DFT results

Within PBEsol, an uncharged 180° domain wall in an NbOI2-type monolayer of NbOCl2 (at +2% strain along the metal-oxygen chain axis with the other axis held, started between two pairs of chains, two walls per 4 cells) (remark: not checked against measurements; the wall may be at a saddle, and functionals differ widely) is found to have a domain wall energy (negative if stripe domains are favored) of 0.67 meV/Å, a wall width (from the steepest gradient between rows) of 3.7 Å and a polar displacement ratio u_max/u0 (peak between walls over uniform layer) of 1.